Calculated properties

zinc-blende GaBi (F4̄3m), at 4 GPa; PBE; volume 30.7 Å³/atom
rutile-type CaBr₂ (P4₂/mnm), at 3 GPa; PBE; mean electron effective mass 0.74 m_e
trigonal C1 N2 Ti3 (P3̄m1); PBEsol; volume 9.5 Å³/atom
tetragonal Cu3 O8 Sn5 (P4mm), biaxial ε_∥ = -1.5%, (001) plane; rev-vdW-DF2; strain normal to the (001) plane 1.529 %
AlH3 (Pnnm), -3% biaxial strain in the (010) plane; PBEsol; longest distance from Al to its first shell of neighbours 1.782 Å; strain normal to the (010) plane 1.620 %
LaLuO3 (P3m1); MACE-MPA-0 (machine-learned potential) (remark: doubtful: the cell is unstable against strain in DFT); elastic constant C11 169.3 GPa; elastic constant C12 150.2 GPa; elastic constant C13 74.77 GPa; elastic constant C33 147.1 GPa; elastic constant C44 49.59 GPa
body-centered tetragonal Sn (I4/mmm), starting from the I4/mmm structure; MACE-MPA-0 (machine-learned potential); energy relative to the β-tin structure 33.42 meV/atom
rhombohedral Ag3 Li1 O2 (R3̄m); r2SCAN+D3(BJ)-ATM (remark: without LO-TO splitting); highest zone-center phonon frequency 830 cm-1